Computed values

At the PBEsol on r2SCAN geometries level, Ga impurity in Ti₅Si₃ (space group No. 193) (rich limits set by the pure elements or spontaneous vacancies, ignoring other compounds) (remark: the same calculation in r2SCAN missed its lab check; this route is in doubt) shows an equilibrium Ea for Ti-vacancy-assisted diffusion from the ground-state site, Ti-rich of 8.15 eV and an equilibrium activation energy Q for diffusion via Ti vacancies in the Si-rich limit, measured from its lowest-energy site of 3.89 eV.
At the optB86b-vdW on r2SCAN geometries level, Rh impurity in TiSi₂ (space group No. 63) (rich limits set by the pure elements or spontaneous vacancies, ignoring other compounds) (remark: the same calculation in r2SCAN missed its lab check) shows an equilibrium Ea for Ti-vacancy-assisted diffusion from the ground-state site, Ti-rich of 10.08 eV, an equilibrium activation energy Q for diffusion via Si vacancies in the Ti-rich limit, measured from its lowest-energy site of 1.26 eV, an equilibrium activation energy Q for diffusion via Ti vacancies in the Si-rich limit, measured from its lowest-energy site of 5.84 eV and an equilibrium Ea for Si-vacancy-assisted diffusion from the ground-state site, Si-rich of 2.11 eV.
According to RPBE on r2SCAN geometries, Hf impurity in TiSi (space group No. 62) (rich limits set by the pure elements or spontaneous vacancies, ignoring other compounds) (remark: the same calculation in r2SCAN missed its lab check) has an equilibrium Ea for Ti-vacancy-assisted diffusion from the ground-state site, Ti-rich of 6.30 eV and an equilibrium activation energy Q for diffusion via Ti vacancies in the Si-rich limit, measured from its lowest-energy site of 4.83 eV.